Simulation summary

At the r2SCAN+rVV10 level, Y3Sn5Bi2 intermetallic [Cmmm] shows a reflectance (450 nm) of 64 %, a reflectance (550 nm) of 64 %, a reflectance (633 nm) of 65 % and a reflectance (650 nm) of 66 %.
At the r²SCAN level, the lanthanum nickel ruthenium boride LaNiRuB2 [I-4m2] shows a reflectance (450 nm) of 45 %, a reflectance (550 nm) of 51 %, a reflectance (633 nm) of 50 % and a reflectance (650 nm) of 49 %.